Calculated properties

Within PET-OMat-S (machine-learned potential), Ti₂TaMoCu₂ (space group P4mm) is found to have an isotropic shear modulus μ (Hill approximation) of 55.35 GPa, an isotropic Young's modulus in the Voigt–Reuss–Hill (VRH) scheme of 148.1 GPa, a C11 of 232.7 GPa, a C12 of 129.2 GPa, a C13 of 99.93 GPa and a C33 of 251.1 GPa.
Within PET-OMAD-S (machine-learned potential), V₂Ir₃Cd (space group P4/mmm) is found to have an isotropic shear modulus μ (Hill approximation) of 74.46 GPa, an isotropic Young's modulus in the Voigt–Reuss–Hill (VRH) scheme of 201.0 GPa, a C11 of 367.3 GPa, a C12 of 101.4 GPa, a C13 of 198.4 GPa and a C33 of 274.2 GPa.
Within MACE-MPA-0+D3(BJ) (machine-learned potential), SrCa₃SiGe (space group P1) is found to have an isotropic shear modulus μ (Hill approximation) of 22.66 GPa, an isotropic Young's modulus in the Voigt–Reuss–Hill (VRH) scheme of 56.86 GPa, a highest phonon frequency at q = 0 for the cell used in the calculation of 261.5 1/cm, an energy per atom referenced to the Pm atomic arrangement of 0.114 meV per atom, a νH of 0.255 and a vL (polycrystal) of 4.723 km/s.
CoRh₄ (space group I4/m) (on the lattice of IrRh4) was studied in SevenNet-0 (machine-learned potential), where its isotropic shear modulus μ (Hill approximation) equals 57.25 GPa, its isotropic Young's modulus in the Voigt–Reuss–Hill (VRH) scheme equals 156.7 GPa, its C11 equals 257.8 GPa, its C12 equals 159.7 GPa, its C13 equals 175.9 GPa and its C33 equals 245.1 GPa.
Within PET-OMat-S (machine-learned potential), La₃YAu₄Pb₄ (space group C2/m) is found to have an isotropic shear modulus μ (Hill approximation) of 25.68 GPa, an isotropic Young's modulus in the Voigt–Reuss–Hill (VRH) scheme of 67.20 GPa, a νH of 0.308, a vL (polycrystal) of 2.934 km/s, a transverse wave speed cT in a polycrystalline solid of 1.545 km/s and a θD^el of 170.8 K.
Within PET-OMat-S (machine-learned potential), Co3Ga (space group Cmcm) is found to have an isotropic shear modulus μ (Hill approximation) of 64.94 GPa, an isotropic Young's modulus in the Voigt–Reuss–Hill (VRH) scheme of 173.4 GPa, a νH of 0.335, a vL (polycrystal) of 5.423 km/s, a transverse wave speed cT in a polycrystalline solid of 2.701 km/s and a θD^el of 399.8 K.
ZrHfSe2Te2 (space group P2/m) was studied in r²SCAN+rVV10, where its isotropic shear modulus μ (Hill approximation) equals 20.44 GPa, its isotropic Young's modulus in the Voigt–Reuss–Hill (VRH) scheme equals 49.71 GPa and its νH equals 0.216.
Fe₂CoNi (space group P4/mmm) was studied in MACE-MPA-0 (machine-learned potential), where its isotropic shear modulus μ (Hill approximation) equals 59.95 GPa, its isotropic Young's modulus in the Voigt–Reuss–Hill (VRH) scheme equals 162.0 GPa, its C11 equals 208.2 GPa, its C12 equals 182.8 GPa, its C13 equals 162.4 GPa and its C33 equals 205.2 GPa.
Within PET-OMat-S (machine-learned potential), HfFe2Pd9 (space group P4/mmm) is found to have an isotropic shear modulus μ (Hill approximation) of 71.78 GPa, an isotropic Young's modulus in the Voigt–Reuss–Hill (VRH) scheme of 188.0 GPa, a C11 of 228.5 GPa, a C12 of 136.3 GPa, a C13 of 134.1 GPa and a C33 of 218.0 GPa.
Within GGA-PBEsol, Ir₄N (space group Pm3̄m) (remark: doubtful: two programs disagree under PBEsol) is found to have an isotropic shear modulus μ (Hill approximation) of 74.85 GPa, an isotropic Young's modulus in the Voigt–Reuss–Hill (VRH) scheme of 209.2 GPa, a C11 of 531.5 GPa, a C12 of 244.1 GPa, a νH of 0.397 and a vL (polycrystal) of 4.706 km/s.
LaYFe₂CGe₂ (space group Cm) was studied in PET-OMat-S (machine-learned potential), where its isotropic shear modulus μ (Hill approximation) equals 55.12 GPa, its isotropic Young's modulus in the Voigt–Reuss–Hill (VRH) scheme equals 139.0 GPa, its νH equals 0.261, its vL (polycrystal) equals 4.996 km/s, its transverse wave speed cT in a polycrystalline solid equals 2.843 km/s and its θD^el equals 363.9 K.
KZnN₃O₆ (space group R3) (on the lattice of KCdN3O6) was studied in GGA-PBEsol (remark: doubtful: a control may not isolate what it is meant to, or may not be quite as described), where its isotropic shear modulus μ (Hill approximation) equals 8.94 GPa, its isotropic Young's modulus in the Voigt–Reuss–Hill (VRH) scheme equals 22.30 GPa, its C11 equals 28.97 GPa, its C12 equals 7.89 GPa, its C13 equals 8.80 GPa and its C33 equals 24.19 GPa.